First-principles data

When an added Ti atom (bonded to 6 O at 1.92 to 2.05 Å; 2.9 Å into the monoclinic HfO2(010) from the electrode's outer plane) at Ti on Hf's site (2.9 Å into the monoclinic HfO2(010) from the electrode's outer plane) in a stack of m-phase HfO2(010) film between TiN(001) contacts with 7.5 added oxygen atoms per square nanometer is calculated with PBEsol ΔSCF on r²SCAN geometries (remark: atoms' shifts narrowly missed their lab check; one small model of the interface; a final state screened by an electron from the metal, up to 1 eV under the poorly screened one), the Ti 2p3/2 XPS peak position in binding energy (E_F = 0, calibrated to one measured peak) is 457.15 eV, the Ti 2p XPS peak shift on the binding-energy scale, measured from the mean position inside the defect-free electrode is 1.58 eV, the titanium 2p chemical shift excluding final-state screening, referred to the average photoemission line inside the electrode when the defect is not present is 1.13 eV and the Ti 2p BE shift due to core-hole screening, relative to the mean line inside the electrode with the defect absent is 0.45 eV.
When the point defect Rh_Al in rhombohedral AlF3 is calculated with r²SCAN (remark: this charge state isn't settled), the closest rhodium–fluorine distance, charge state +2 is 1.86 Å, the Δr(Rh) from the lattice site, q = +2 is 0.01 Å, the closest rhodium–fluorine distance, charge state +1 is 1.91 Å, the Δr(Rh) from the lattice site, q = +1 is 0.00 Å, the closest rhodium–fluorine distance, charge state 0 is 1.97 Å and the Δr(Rh) from the lattice site, q = 0 is 0.01 Å.